First-principles data

Si–Si oxidation in Si(OH)3–SiH(SiH3)2 (Si cluster model) by CH3COOOH(aq), 3 further explicit waters, etchant at 1 mol/L, multistep oxidation
functional: PBE0-D3(BJ)/SMD//B3LYP-D4
remark: this method missed its lab check; the change with temperature is unreliable
log₁₀(k_TST/s⁻¹) per bond (80 °C, [etchant] = 1 M): 1.2

HF-assisted aqueous H2O2 oxidation of Si-H in the Si(OSiH3)(SiH3)2-H model cluster of native silicon oxide, 3 further explicit waters, etchant at 1 mol/L, its parts already together, multistep oxidation
functional: PBE0-D3(BJ)/SMD//B3LYP-D4
remark: this method missed its lab check; the change with temperature is unreliable
log10 of the per-bond transition state theory rate in s⁻¹ at 80 °C with 1 M preformed etchant complex: -1.9

the aqueous cleavage of the Ge-Ge bond of Ge(GeH3)2(OH)-GeH3 (a cluster model of germanium) by OH⁻ with N(CH3)4⁺, 3 further explicit waters, etchant at 1 mol/L, its parts already together, direct path with no adduct
functional: LC-ωPBE-D3(BJ)/SMD//B3LYP-D4
remark: this method missed its lab check; the change with temperature is unreliable; ωB97M-V's barriers for Ge and SiGe are far above those from measured etch rates
log10 of the per-bond transition state theory rate in s⁻¹ at 80 °C with 1 M preformed etchant complex: -0.8

aqueous cleavage of the Si-O bond of SiF-O at a corner of the cube Si8O12, whose other corners bear H (a cluster model of SiO2) by F⁻, 3 further explicit waters, etchant at 1 mol/L, associative path
functional: LC-ωPBE-D3(BJ)/SMD//B3LYP-D4
remark: this method missed its lab check; the change with temperature is unreliable
log₁₀(k_TST/s⁻¹) per bond (80 °C, [etchant] = 1 M): -0.5

F⁻-mediated splitting of Y(OH)F(H2O)-OY(OH)2(H2O) (Y2O3 model cluster) at its Y–O bond under aqueous conditions, 3 further explicit waters, etchant at 1 mol/L, a path on which the metal first binds the new group
functional: r²SCAN-D4/SMD//B3LYP-D4
remark: this method missed its lab check; the change with temperature is unreliable; rough, as its top isn't a saddle; the metal has fewer neighbors than in many solids, so may react far more easily than its film; the metal may hold too few waters; ωB97M-V's barriers on metals are below measured ones; forms with a further bridge, which can be much lower, were left out
log₁₀(k_TST/s⁻¹) per bond (80 °C, [etchant] = 1 M): 8.3

aqueous cleavage of the Si-O bond of Si(OSiH3)2(CH3)-OSiH3 (a cluster model of a low-k organosilicate) by water (helped by acetic acid), 3 further explicit waters, etchant at 1 mol/L, associative path
functional: LC-ωPBE-D3(BJ)/SMD//B3LYP-D4
remark: this method missed its lab check; the change with temperature is unreliable
log₁₀(k_TST/s⁻¹) per bond (80 °C, [etchant] = 1 M): -2.4

the aqueous oxidation of the Si-Si bond of SiF3-Si(SiH3)(GeH3)2 (a cluster model of SiGe) by peracetic acid, 3 further explicit waters, etchant at 1 mol/L, multistep oxidation
functional: PBE0-D3(BJ)/SMD//B3LYP-D4
remark: this method missed its lab check; the change with temperature is unreliable
log₁₀(k_TST/s⁻¹) per bond (80 °C, [etchant] = 1 M): 5.4

aqueous acid attack by H3O⁺ on cluster-modeled SiO2 (Si(OSiH3)(OH)2-OSiH3) with hydrolytic Si-O bond rupture, 2 further explicit waters, etchant at 1 mol/L, associative path
functional: PBE0-D3(BJ)/SMD//B3LYP-D4
remark: this method missed its lab check; the change with temperature is unreliable; probably too high, as the hydronium must stay beside the bond
log₁₀(k_TST/s⁻¹) per bond (80 °C, [etchant] = 1 M): -1.4
log₁₀(k_TST/s⁻¹) per bond (160 °C, [etchant] = 1 M): -0.4